First-principles data

We ran DFT-r2SCAN on the C interstitial in TaN (space group P-6m2, #187) (another low site, C takes a site of N and pushes that atom out, C next to 1 N, host N displaced off the lattice sites, 0.61 Å from the nearest ideal N site) and found that its C vibrational energy ħω (lowest of three modes, frozen host lattice) is 52 meV, its ħω_2 of C in the frozen host (ω$_{1}$ ≤ ω$_{2}$ ≤ ω$_{3}$) is 87 meV and its vibrational quantum hν of C in a rigid host (stiffest of three modes) is 152 meV.

We ran DFT-r2SCAN on one C atom captured by the Al monovacancy in OsAl (space group Pm-3m, #221) (C next to 4 Os and 1 Al) and found that its C vibrational energy ħω (lowest of three modes, frozen host lattice) is 64 meV, its ħω_2 of C in the frozen host (ω$_{1}$ ≤ ω$_{2}$ ≤ ω$_{3}$) is 70 meV and its vibrational quantum hν of C in a rigid host (stiffest of three modes) is 70 meV.